compound  symmetry  system  functional  remark  surface energy per unit area [J/m²]
GeSi4H2  P-3m1  (0001) surface  r²SCAN+D4  -  0.08
(113) Tl2Cd13Te16 surface  P-4m2, no. 115  -  r²SCAN+rVV10  perhaps lowered by a distortion  0.47
(110) wurtz-stannite Cu2MgSiS4 surface  -  -  r2SCAN  -  0.39
(11-1) Cu2HfI6 surface  P-1, no. 2  -  r²SCAN+rVV10  -  0.11
Li2WO4 (lithium tungsten oxide)  R-3, no. 148  (3-1-21) surface plane  r2SCAN  -  0.51
ZrTa2C  Cmmm  (110) surface  r2SCAN  -  2.71
(010) Mg2CdBeS4 surface  Pmn21, no. 31  -  r²SCAN+rVV10  -  0.57
Rb2ZnH4  Pnma  (010) surface  r2SCAN  -  0.27
(110) In4SbAsP2 surface  Pc, no. 7  -  r²SCAN+rVV10  -  0.64
(001) AgAl9P4Se8 surface  C2, no. 5  -  r2SCAN  may be polar  0.73
(10-11) Ti3Ta2Ir3O surface  P63/mcm, no. 193  -  PBEsol  -  2.46
(0001) W2Mo2C3 surface  P63/mmc, no. 194  -  r2SCAN  -  2.58
Ca3Cd(O2)4  P2  (10-2) surface  r2SCAN  -  1.04
(120) B2AsP surface  Pna21, no. 33  -  r²SCAN+rVV10  -  1.61
(20-21) Mg3Pt5Be surface  P-62m, no. 189  -  r2SCAN  -  1.66
Pt3Te8  R-3  (11-20) surface  RPBE  -  0.11